Computed values

At the r²SCAN level, BaLa4Ag5 (P4/mmm) shows a Ba-5d N(E_F) per eV per Ba atom of 0.94, a La-5d N(E_F) per eV per La atom of 1.08, a La-4f N(E_F) per eV per La atom of 0.13 and an Ag-4d N(E_F) per eV per Ag atom of 0.062.